Computed values

Formula & Case & Functional & Remark & Result \\
\hline
wet-etch step cleaving the Ge-H bond of Ge(SiH$_3$)$_3$-H (SiGe cluster model) with HF$_2$⁻ and NH$_4$⁺ in water & 3 extra explicit H2O, [preassociated etchant] = 1 M, direct route, no adduct & r2SCAN-D4/SMD//B3LYP-D4 & this method missed its lab check; the change with temperature is unreliable; ωB97M-V's barriers for Ge and SiGe are far above those from measured etch rates & log10 of the Eyring rate per bond in s⁻¹ (80 °C, 1 mol/L of preassociated etchant) -6.9 \\
O2 adsorbed on bare Ru(10-10) & coverage 1.09 per nm², reacted: split into 2 × O (on Ru), 1 O-O bond opened & r2SCAN+rVV10 & this method missed its lab check; other products may be lower & reactive adsorption energy from the gas (negative if exothermic) -5.92 eV \\
hydroxylated (0001) surface of wurtzite ZnO with 5.6 bridging OH groups per nm² & surface Zn atom (bonded to 5 O; 1.2 Å below the adsorbate-free surface's top heavy atom; one of 2 alike) beside the adsorbed product of the step O-H* + O-InMe2* → (O)2InMe* + CH4 (earlier: InMe3 binds at O-H and loses Me as CH4), θ = 0.92 nm⁻² & r2SCAN on r2SCAN+rVV10 geometries & the slab has an unscreened polarization field; the product may have lower forms & Bader charge of Zn (ground state) 1.30 e; Bader charge of Zn (with the core hole, counting its charge) 1.88 e; range of the initial-state Zn 2p3/2 shifts over the like atoms (highest less lowest) 0.12 eV \\
a 3-atom Co cluster on bare rutile TiO2(110) & lowest form found, unreacted with the surface & r2SCAN+rVV10 & this method missed its lab check; an atom lies within the surface; the lowest form lies wholly beneath the top layer; depends on the slab's thickness; the reference is hcp Co, though this method puts fcc lower & energy per atom relative to the bulk metal 1.65 eV \\